Computed values

formula	space group	case	theory	remark	result
Pb-doped polar orthorhombic ZrO2 (Pca2₁) with Pb on 3.12% of cation sites and charge-compensating vacancies on 1.56% of O sites	-	stress-free, one Zr31PbO63 SQS, monodomain, 1 = long axis, 3 = polarization direction with fluorite as the nonpolar reference	DFT-HSE06	not checked against measurements	C11 333 GPa; C22 372 GPa; C33 374 GPa; C23 121 GPa; C13 93 GPa; C12 123 GPa
a-InGaZnO (In:Ga:Zn = 3:1:1)	-	O atom (bonded to 2 In and 1 Ga; 2.88 Å from the defect) at an O vacancy holding two H (charge +2; as one H on metal and a hydroxyl; the missing O was bonded to 2 In and 2 Zn; nearest metals In at 2.0 Å, Zn at 2.2 Å, In at 2.4 Å, Zn at 2.7 Å and Zn at 3.1 Å)	DFT-r2SCAN	such values missed their lab check; a learned potential made the glass	¹⁷O quadrupole coupling constant (C_Q) 4.30 MHz; EFG asymmetry parameter η 0.62
Si(110) bearing one H per top Si atom, following adsorption of 1.6 H per nm²	-	reaction 1/2 H2(g) → H(surface), 1.25 nm² surface cell	HSE06//r2SCAN+rVV10	r2SCAN+rVV10 missed its lab check on metals; a rebuilt layer, which a real surface needn't reach	mean energy change of the reaction on going from zero to this coverage 0.21 eV
InAs (F-43m) with S on 6.25% of the As sites (1.1×10²¹ cm⁻³)	-	periodic array of neutral dopants, at the undoped r2SCAN+rVV10 lattice, no spin-orbit coupling	TASK on r2SCAN geometries	not checked against measurements	number of delocalised electrons contributed per dopant 1
La/Nb co-doped tetragonal HfO2 (P42/nmc) with 3.12% La and 3.12% Nb on the cation sites	-	σ = 0, single SQS configuration, Hf30LaNbO64	r2SCAN+rVV10	the tetragonal cell is distorted, and is tetragonal only on average	effective coordination number of O 3.3; average first-shell bond length of O 2.129 Å
amorphous InGaZnO4 of low density (5.53 g/cm³)	-	O atom (neighbours Ga at 1.83 Å (which has 4 O), Zn at 2.05 Å (5 O), Zn at 2.20 Å (5 O), In at 2.27 Å (6 O); 3.55 Å from the defect) at an O vacancy (charge +2; the missing O was bonded to 1 In, 2 Ga and 1 Zn; nearest metals In at 2.4 Å, Ga at 2.5 Å, Zn at 2.5 Å, Ga at 2.7 Å and Ga at 3.3 Å)	r2SCAN with half a core hole	such values missed their lab check; a learned potential made the glass	O K-edge XAS onset shift vs. the same atom in the defect-free structure 0.02 eV; O K-edge absorption centroid shift relative to the same atom without the defect 0.02 eV
Nb2Be17	R-3m, #166	structure optimized with r2SCAN	LAK + Boltzmann transport with a constant relaxation time	the same calculation in r2SCAN missed its lab check on Hall coefficients for a constant mean free path	weak-field ordinary Hall coefficient at 295 K with the magnetic field along the a axis 4.87 ×10⁻¹⁰ m³/C; normal Hall coefficient at 295 K in a weak magnetic field parallel to c (negative for n-type conduction) 1.11 ×10⁻¹⁰ m³/C; ordinary R_H at 295 K (low-field limit, directional average, negative if electron-like) 3.62 ×10⁻¹⁰ m³/C
the gas-phase reaction Ru(chd)(CO)2 + SiH3OH → RuH(OSiH3)(chd)(CO)2	-	second reactant: a molecular model of a lone silanol, in its smallest model; surface modeled: silica; chd: 1,3-cyclohexadiene	PW6B95-D3(BJ)//ωB97X-D3(BJ)	not checked against measurements	H(TS) − H(separated reactants) at 298 K on the singlet (S = 0) surface 83.9 kJ mol⁻¹
electron-impact cracking of Ru(CO)2(PH3) gas to Ru(CO)(PH3)⁺ + CO + 2e⁻	-	-	PBE0-D3(BJ)//ωB97X-D3(BJ)	not checked against measurements	reaction threshold energy from thermochemistry at 0 K 8.55 eV
SnO2:H (P42/mnm, 1.56% of O sites, [H] = 8.6×10²⁰ cm⁻³)	-	periodic dopants in charge state q = 0, undoped lattice parameters from r2SCAN, w/o SOC	LAK on r2SCAN geometries	not checked against measurements	shift of the valence band maximum on doping, referenced to the host atomic cores -0.032 eV; unfolded spectral weight of the valence band maximum 96 %; VBM weight on H 0.0 %; CBM shift upon doping, with host-core alignment 0.146 eV; retained spectral weight at the conduction band minimum (CBM) 96 %; proportion of the CBM wavefunction residing on H 1.4 %
gaseous CoOI	-	name: iodooxocobalt	B2GP-PLYP-D3(BJ)//ωB97X-D3(BJ)	not checked against measurements; probably a little low, as the bonds to iodine come out too short	vertical electron affinity 2.53 eV; VDE of the anion 2.62 eV
the reaction cyclo[CH(SiCl2)CHCHCHCH]* → (Cp)* + SiCl2* on Ni/Si-terminated NiSi(010) (axes b < a < c)	-	-	optB88-vdW//rev-vdW-DF2	not checked against measurements	Δ_rE for separately adsorbed species -0.11 eV
amorphous HfO2	-	reaction Hf-O + NH3 → Hf-NH2 + H-O of one molecule with one Hf-O bond, at one 2.04 Å bond picked as typical, with the attacked Hf bonded to 6 O, and the leaving O to 3 Hf at angles of 103° and 140° to the bond	r2SCAN+rVV10	a learned potential made the glass; other bonds change too; the attacked bond doesn't fully break; counted from a lower form of the glass	ΔZPE‡ relative to the separated gas molecule and glass host -0.01 eV; ZPE(products) − ZPE(free reactant molecule) − ZPE(empty glass) 0.12 eV
AuAl2 (purple plague)	Fm-3m, #225	exactly stoichiometric	RPBE + transition-state theory with r2SCAN vibrations	the same calculation in r2SCAN missed its lab check on diffusion in compounds; a lower path may exist	activation energy for net-transport (not tracer) diffusion of Al at 300 °C 2.11 eV; log₁₀ of the Al diffusivity for net mass transport (not the tracer diffusivity) in cm²/s at 100 °C -29.0; log₁₀ of the Al diffusivity for net mass transport (not the tracer diffusivity) in cm²/s at 300 °C -19.0; log₁₀ of the Al diffusivity for net mass transport (not the tracer diffusivity) in cm²/s at 400 °C -16.3
alpha-quartz silica	-	O vacancy, charge -1, spin 1/2, about C1 symmetry, nucleus: Si with 3 O at 1.66 to 1.70 Å and 1 Si at 2.43 Å, 2.43 Å from the atom with the most spin	r2SCAN on HSE06 geometries	a lower, rearranged state exists; the isotropic part lacks core polarization	Si-29 contact hyperfine constant -587 MHz; anisotropic ²⁹Si hyperfine constant b (A∥ = a + 2b) -27.0 MHz
surface decomposition of AlHF2* to AlHF* + F* on the Al termination of Al3Ta(110)	-	-	RPBE//rev-vdW-DF2	this method puts whole depositions too far uphill	Δ_rE for separately adsorbed species 0.71 eV
single-layer MoS2	-	one impact of a neutral 25 eV Ar atom, incident along the normal, on a line that passes 0.98 Å from S at the top and 1.12 Å from Mo 1.6 Å below the top, slab at 0 K, depths below the host's highest atom, negative above it	r2SCAN molecular dynamics	one trajectory, not a mean	projectile depth d(t = 72 fs) -0.55 Å; projectile depth d(t = 92.3 fs) -1.18 Å; projectile depth d(t = 109.3 fs) -1.83 Å; projectile depth d(t = 140 fs) -3.13 Å; projectile depth d(t = 155.1 fs) -3.78 Å
a-In-Ga-O (cation ratio In:Ga = 3:1)	-	O atom (neighbours In at 2.04 Å (which has 6 O), In at 2.06 Å (5 O), In at 2.07 Å (3 O); 3.63 Å from the defect) at an O vacancy (charge 0; the missing O was bonded to 4 In; nearest metals In at 1.8 Å, In at 2.2 Å, In at 2.3 Å, In at 2.4 Å and Ga at 3.6 Å), broadened by 1 eV, energy scale aligned to the experimental peak of ZnO	r2SCAN with half a core hole	not checked against measurements; a learned potential made the glass	maximum cross-section σ_max of the 1st of 4 O K-edge absorption peaks 0.81 Mb; σ_peak (O K-edge, 2nd of 4 peaks) 0.96 Mb; σ_abs at the 3rd of 4 O K-edge peaks 0.77 Mb; σ_peak (O K-edge, peak 4 of 4) 0.52 Mb
the reaction CH2NH* → CHNH* + H* on Si-terminated TaSi2(10-12)	-	-	optB88-vdW//rev-vdW-DF2	the same calculation in rev-vdW-DF2 missed its lab check; the surface itself rearranges	activation energy (E_a) relative to the adsorbed reactant state 0.96 eV
wurtzite cadmium sulfide	P6_3mc, #186	N interstitial	DD-RSH-CAM	a lower state may be missing; this method missed its lab check	most positive stable charge state 2 e; lowest stable charge state q -1 e
Y-doped polar orthorhombic Hf0.5Zr0.5O2 (Pca2₁) with Y on 6.25% of cation sites and charge-compensating vacancies on 1.56% of O sites	-	(111) film, +2% biaxial strain, one Hf15Zr15Y2O63 SQS, lowest-barrier unconstrained switching path found, 32 f.u.	DFT (LDA)	not checked against measurements	barrier height for polarization switching 16.6 meV per formula unit
amorphous Al2O3 film surface with an areal OH density of 7.2/nm²	-	reaction O-H* + MoCl5 → O-MoCl4* + HCl at a full inhibitor layer of butanoic acid (bound by nPrCOOH + OH* → C4H7O2* + H2O; 4.5 per nm²), 1.11 nm² supercell	optB88-vdW//r2SCAN+rVV10	not checked against measurements; from a constrained structure, not a true saddle; one patch of a glass that a learned potential made; the slab has a lower form	apparent activation energy relative to the separated reactants 3.20 eV; activation energy from the adsorbed state 3.95 eV; TS energy on the inhibited surface relative to that on the uninhibited surface, each at its best site 4.43 eV
the reaction SiH* → H* + Si* on Mo(110)	-	-	rev-vdW-DF2	-	Si-H bond length in the transition state (breaking bond) 2.07 Å; magnitude of the imaginary vibrational wavenumber at the saddle point, slab kept rigid 473 cm-1; net charge on the adsorbate at the saddle point (Bader partitioning) -0.45 e; zero-point vibrational energy correction to the forward reaction barrier -0.07 eV
α-Si3N4	P31c	interstitial Zn	DD-RSH-CAM	a lower state may be missing; a further charge may be stable; this method missed its lab check	most positive stable charge state 2 e